Calculated properties

crystal	symmetry	system	method	remark	result
c-Si	-	Ag_Si defect, charge +1, spin 1, about Cs symmetry, nucleus: Ag with 4 Si at 2.47 to 2.54 Å, part of the defect, 2.49 Å from the atom with the most spin	r2SCAN on HSE06 geometries	transition-metal guests' couplings missed their lab check; the ground state is unsure; the orbital term is left out, and may be large	anisotropic ¹⁰⁷Ag hyperfine constant b (A_∥ = a + 2b) 8.14 MHz
monoclinic HfO2	P21/c	Sn_Hf–N_O, in its lowest form at each charge	HSE06	its two charges lie on unlike sites or axes; not checked against measurements	double donor level (2+/+) above E_v 1.68 eV; d(E_T − E_V)/dp, +2/+1 level -3 meV/GPa; pressure coefficient of E_C − ε(+2/+1) 3 meV/GPa
alpha-Al2O3	R-3c	Ga_Al–C_Al, charge +3, spin 1, about C1 symmetry, nucleus: O with 4 Al at 1.87 to 2.07 Å, 2.44 Å from the atom with the most spin	HSE06	-	principal component of A(¹⁷O) with the smallest absolute value 2.57 MHz; intermediate-magnitude principal value of the ¹⁷O hyperfine tensor 2.61 MHz; largest-magnitude principal value of the ¹⁷O hyperfine tensor -39.7 MHz; core-polarization contribution to the ¹⁷O isotropic hyperfine coupling constant 11.7 MHz
quartz (O2Si)	P3221	S_O–B_Si, in its lowest form at each charge	r²SCAN	the supercell may bias an open shell's anisotropy; not checked against measurements	dE_f/dε for biaxial strain in the (001) plane, tension positive, q = 0 -61 meV/%; rate of change of the formation energy with uniaxial-stress tensile strain along [100], q = 0, lowest value over orientations -76 meV/%; rate of change of the formation energy with uniaxial-stress tensile strain along [100], q = 0, highest value over orientations 17 meV/%
zinc blende ZnO with Na on 4.17% of the cation sites and B on 4.17% of the cation sites	-	stress-free, one quasi-random Zn44Na2B2O48 cell	HSE06 on r2SCAN+rVV10 geometries	not checked against measurements	energy relative to the wurtzite phase 29.3 meV per formula unit
added Ni atom in a-MgSiO3	-	Fermi level at mid-gap	r²SCAN	not checked against measurements; a learned potential made the glass	most stable charge state 1 e
zinc-blende AsGa	-	Rh_i defect, net spin 2 μB at charge +1 and 1 μB at charge 0	DD-r2SCAN	such values missed their lab check	ΔE_rel at q = +1, initial geometry q = 0 0.24 eV; S_HR in charge state +1, from the geometry of charge state 0 20; accepting-mode phonon energy ħΩ for charge state +1, along the +1/0 configuration coordinate 11 meV; ΔE_rel at q = 0, initial geometry q = +1 0.15 eV; S_HR in charge state 0, from the geometry of charge state +1 14; accepting-mode phonon energy ħΩ for charge state 0, along the +1/0 configuration coordinate 10 meV
cubic Sc2O3	Ia-3	Ge on Sc's site next to a vacancy of Sc, in the lowest form on its migration path	HSE06	a rival form or path lies close; not checked against measurements	algebraically smallest eigenvalue of P_ij, the elastic dipole tensor, in the -2 charge state with E_F at the valence-band edge (positive if the crystal expands) -0.3 eV; middle principal elastic dipole moment at charge -2, Fermi level at VBM (sign convention: positive expands the crystal) 1.2 eV; elastic dipole tensor, max. principal value (q = -2, E_F at VBM, > 0 for expansion) 5.3 eV
gaseous Ir(MeCp)2	-	name: bis(methylcyclopentadienyl)iridium	binary-encounter-Bethe (BEB) theory on G0W0 levels//ωB97X-D3(BJ)	not checked against measurements	σ_ion (total, electron impact, 8 eV) 1.23 Å²; σ_ion (total, electron impact, 10 eV) 3.41 Å²; σ_ion (total, electron impact, 12 eV) 5.89 Å²; σ_ion (total, electron impact, 15 eV) 10.5 Å²; σ_ion (total, electron impact, 20 eV) 19.0 Å²; σ_ion (total, electron impact, 30 eV) 30.6 Å²
4H-SiC	P63mc	S on C's site next to Si on C's site, 4H polytype, charge 0, on the C site with 4 Si at 1.88 to 1.90 Å and the C site with 4 Si at 1.89 Å, atom: C with 4 Si at 1.84 to 1.90 Å, 3.2 Å from the defect	r2SCAN ΔSCF	such values missed their lab check	carbon 1s core-electron binding energy minus its value at the same site in the defect-free lattice 0.32 eV; C 1s binding energy minus its site-averaged value in the defect-free lattice 0.29 eV; initial-state C 1s binding-energy shift with respect to the corresponding site in the pristine crystal 0.35 eV; final-state contribution to the C 1s core-level shift relative to the same site in the perfect crystal -0.03 eV
amorphous InGaZnO_x (In/Ga/Zn molar ratio 10/1/1)	-	O atom (bonded to 4 In; 3.28 Å from the defect) at an O vacancy with one H 2.5 Å away (charge -1; as H on metal; the missing O was bonded to 2 In and 1 Ga; the metals nearest to the vacant site are In at 1.4 Å, Ga at 1.6 Å, In at 2.2 Å, In at 3.2 Å and In at 3.5 Å)	r²SCAN	not checked against measurements; a learned potential made the glass; metals trap two of the electrons, and in HSE06 such forms are almost never as stable as charge +1; without the cell's charged background, about 0.2 eV higher per unit of positive charge; with the core hole its sign may differ	initial-state ΔBE(O 1s) vs. the O mean in the defect-free film 0.30 eV; initial-state chemical shift of the O 1s XPS binding energy from the same atom's defect-free value 0.26 eV
gaseous SiN	-	name: silicon mononitride	binary-encounter-Bethe (BEB) theory on G0W0 levels//ωB97X-D3(BJ)	not checked against measurements	σ_ion (total, electron impact, 12 eV) 0.326 Å²; σ_ion (total, electron impact, 15 eV) 1.19 Å²; σ_ion (total, electron impact, 20 eV) 2.54 Å²; σ_ion (total, electron impact, 30 eV) 4.16 Å²; σ_ion (total, electron impact, 50 eV) 5.27 Å²; σ_ion (total, electron impact, 70 eV) 5.39 Å²